Computed values

Sr₂MnTcO₆ [#139] by r2SCAN+U => mass density 5.80 g cm⁻³, DOS at EF 0.322 per eV per atom
Ca₅Mn₄O₁₀ [#12] by r2SCAN+U => mass density 3.99 g cm⁻³